Calculated properties

Crystal	Symmetry	Theory	Result
La4SnGeN	No. 63	r²SCAN	per-atom electron population of the occupied Sn(5p) states 3.1; barycentre of the filled part of the Sn 5p band referenced to the Fermi energy -1.68 eV; per-atom electron population of the occupied Ge(4s) states 1.4; barycentre of the filled part of the Ge 4s band referenced to the Fermi energy -7.87 eV; per-atom electron population of the occupied Ge(4p) states 3.1; barycentre of the filled part of the Ge 4p band referenced to the Fermi energy -1.70 eV
Sc5Ga2Sb2	No. 64	r²SCAN	per-atom electron population of the occupied Sb(5s) states 1.6; barycentre of the filled part of the Sb 5s band referenced to the Fermi energy -9.84 eV; per-atom electron population of the occupied Sb(5p) states 4.0; barycentre of the filled part of the Sb 5p band referenced to the Fermi energy -2.99 eV
LaScGa	No. 62	r²SCAN	per-atom electron population of the occupied La(5d) states 2.2; barycentre of the filled part of the La 5d band referenced to the Fermi energy -1.44 eV; per-atom electron population of the occupied La(4f) states 0.1; barycentre of the filled part of the La 4f band referenced to the Fermi energy -1.00 eV; per-atom electron population of the occupied Sc(3d) states 1.6; barycentre of the filled part of the Sc 3d band referenced to the Fermi energy -1.23 eV
YMg6Hf	No. 65	r²SCAN	per-atom electron population of the occupied Y(4d) states 2.9; barycentre of the filled part of the Y 4d band referenced to the Fermi energy -1.12 eV; per-atom electron population of the occupied Hf(5d) states 3.8; barycentre of the filled part of the Hf 5d band referenced to the Fermi energy -1.01 eV
PtAg14Au	No. 38	r²SCAN	per-atom electron population of the occupied Pt(5d) states 9.3; barycentre of the filled part of the Pt 5d band referenced to the Fermi energy -2.34 eV; per-atom electron population of the occupied Ag(4d) states 9.9; barycentre of the filled part of the Ag 4d band referenced to the Fermi energy -4.69 eV; per-atom electron population of the occupied Au(5d) states 9.8; barycentre of the filled part of the Au 5d band referenced to the Fermi energy -4.29 eV
BaSnS2	No. 14	r2SCAN+rVV10	per-atom electron population of the occupied Ba(5p) states 6.0; mean energy of the filled barium 5p states measured from the valence band edge -12.46 eV; per-atom electron population of the occupied Sn(5s) states 1.7; mean energy of the filled tin 5s states measured from the valence band edge -5.44 eV; per-atom electron population of the occupied Sn(5p) states 2.0; per-atom electron population of the occupied S(3p) states 5.0
LaZnAl3	No. 119	r²SCAN	per-atom electron population of the occupied Al(3p) states 2.4; barycentre of the filled part of the Al 3p band referenced to the Fermi energy -3.24 eV
Ho(SO4)(OH)	P21/c	r²SCAN	per-atom electron population of the occupied Ho(5d) states 1.2; mean energy of the filled holmium 5d states measured from the valence band edge -3.69 eV; per-atom electron population of the occupied H(1s) states 0.3; mean energy of the filled hydrogen 1s states measured from the valence band edge -5.15 eV; per-atom electron population of the occupied S(3p) states 1.2; mean energy of the filled sulfur 3p states measured from the valence band edge -6.23 eV
WMo2	I4/mmm	r²SCAN	per-atom electron population of the occupied W(5d) states 4.8; barycentre of the filled part of the W 5d band referenced to the Fermi energy -3.12 eV; per-atom electron population of the occupied Mo(4d) states 5.2; barycentre of the filled part of the Mo 4d band referenced to the Fermi energy -3.04 eV
NaBaScCl6	No. 163	r2SCAN+rVV10	per-atom electron population of the occupied Ba(5p) states 6.0; mean energy of the filled barium 5p states measured from the valence band edge -10.42 eV; per-atom electron population of the occupied Sc(3d) states 1.5; per-atom electron population of the occupied Cl(3p) states 5.6; mean energy of the filled chlorine 3p states measured from the valence band edge -1.06 eV
Ir5Zn2GaB2	No. 127	r²SCAN	per-atom electron population of the occupied Ir(5d) states 8.1; barycentre of the filled part of the Ir 5d band referenced to the Fermi energy -3.25 eV; per-atom electron population of the occupied Zn(3d) states 10; barycentre of the filled part of the Zn 3d band referenced to the Fermi energy -7.26 eV; per-atom electron population of the occupied Ga(4s) states 1.1; barycentre of the filled part of the Ga 4s band referenced to the Fermi energy -8.04 eV
C10H8B2N4F4	No. 12	r2SCAN+rVV10	per-atom electron population of the occupied N(2p) states 3.3; mean energy of the filled nitrogen 2p states measured from the valence band edge -6.04 eV; per-atom electron population of the occupied F(2p) states 5.5; mean energy of the filled fluorine 2p states measured from the valence band edge -5.14 eV
SrNiAu11	No. 12	r²SCAN	per-atom electron population of the occupied Ni(3d) states 8.9; barycentre of the filled part of the Ni 3d band referenced to the Fermi energy -1.23 eV; per-atom electron population of the occupied Au(5d) states 9.8; barycentre of the filled part of the Au 5d band referenced to the Fermi energy -4.27 eV
Li4Ni3Cr3Te2O16	No. 8	r2SCAN+U	per-atom electron population of the occupied Te(5p) states 1.3; barycentre of the filled part of the Te 5p band referenced to the Fermi energy -7.03 eV; per-atom electron population of the occupied O(2p) states 5.1; barycentre of the filled part of the O 2p band referenced to the Fermi energy -4.01 eV
Cs8Bi2Te	No. 71	r2SCAN+rVV10	per-atom electron population of the occupied Cs(5p) states 6.0; mean energy of the filled cesium 5p states measured from the valence band edge -10.12 eV; per-atom electron population of the occupied Bi(6s) states 1.8; mean energy of the filled bismuth 6s states measured from the valence band edge -8.86 eV; per-atom electron population of the occupied Bi(6p) states 4.8; mean energy of the filled bismuth 6p states measured from the valence band edge -0.37 eV
Mn2CoNi2PtAl2	No. 115	r²SCAN	per-atom electron population of the occupied Pt(5d) states 9.1; barycentre of the filled part of the Pt 5d band referenced to the Fermi energy -4.48 eV; per-atom electron population of the occupied Al(3p) states 2.7; barycentre of the filled part of the Al 3p band referenced to the Fermi energy -4.09 eV
CaLa2MgIr	No. 123	r²SCAN	per-atom electron population of the occupied La(5d) states 2.4; barycentre of the filled part of the La 5d band referenced to the Fermi energy -1.90 eV; per-atom electron population of the occupied La(4f) states 0.2; barycentre of the filled part of the La 4f band referenced to the Fermi energy -1.97 eV; per-atom electron population of the occupied Ir(5d) states 8.1; barycentre of the filled part of the Ir 5d band referenced to the Fermi energy -2.98 eV
Cs2Rb3AuP2	P63/mmc	r2SCAN+rVV10	per-atom electron population of the occupied Cs(5p) states 5.9; mean energy of the filled cesium 5p states measured from the valence band edge -10.17 eV; per-atom electron population of the occupied Rb(4p) states 6.0; mean energy of the filled rubidium 4p states measured from the valence band edge -12.73 eV; per-atom electron population of the occupied Au(5d) states 9.7; mean energy of the filled gold 5d states measured from the valence band edge -4.19 eV
CoNiGa2	P4/mmm	r²SCAN	per-atom electron population of the occupied Co(3d) states 8.0; barycentre of the filled part of the Co 3d band referenced to the Fermi energy -2.12 eV; per-atom electron population of the occupied Ni(3d) states 8.9; barycentre of the filled part of the Ni 3d band referenced to the Fermi energy -2.31 eV; per-atom electron population of the occupied Ga(4s) states 1.1; barycentre of the filled part of the Ga 4s band referenced to the Fermi energy -7.90 eV
LiAgMnCl6	No. 163	r2SCAN+U	per-atom electron population of the occupied Ag(4d) states 9.8; mean energy of the filled silver 4d states measured from the valence band edge -2.23 eV; per-atom electron population of the occupied Mn(3d) states 5.0; mean energy of the filled manganese 3d states measured from the valence band edge -4.34 eV; per-atom electron population of the occupied Cl(3p) states 5.5; mean energy of the filled chlorine 3p states measured from the valence band edge -2.39 eV
Al(SeH)Se	No. 28	r2SCAN+rVV10	per-atom electron population of the occupied Al(3p) states 1.6; per-atom electron population of the occupied H(1s) states 0.7; mean energy of the filled hydrogen 1s states measured from the valence band edge -4.99 eV; per-atom electron population of the occupied Se(4p) states 4.5; mean energy of the filled selenium 4p states measured from the valence band edge -2.36 eV
YHfIn	No. 129	r²SCAN	per-atom electron population of the occupied Y(4d) states 1.9; barycentre of the filled part of the Y 4d band referenced to the Fermi energy -1.37 eV; per-atom electron population of the occupied Hf(5d) states 3.0; barycentre of the filled part of the Hf 5d band referenced to the Fermi energy -1.26 eV; per-atom electron population of the occupied In(5s) states 1.2; barycentre of the filled part of the In 5s band referenced to the Fermi energy -5.67 eV
C13H16O5	No. 5	r2SCAN+rVV10	per-atom electron population of the occupied C(2p) states 2.7; mean energy of the filled carbon 2p states measured from the valence band edge -5.07 eV; per-atom electron population of the occupied H(1s) states 0.7; mean energy of the filled hydrogen 1s states measured from the valence band edge -5.62 eV; per-atom electron population of the occupied O(2p) states 4.6; mean energy of the filled oxygen 2p states measured from the valence band edge -3.80 eV
Ba3InSb2O9	No. 164	r²SCAN	per-atom electron population of the occupied Ba(5p) states 5.9; barycentre of the filled part of the Ba 5p band referenced to the Fermi energy -13.46 eV; per-atom electron population of the occupied In(5s) states 0.5; barycentre of the filled part of the In 5s band referenced to the Fermi energy -7.70 eV; per-atom electron population of the occupied In(5p) states 0.7; barycentre of the filled part of the In 5p band referenced to the Fermi energy -6.20 eV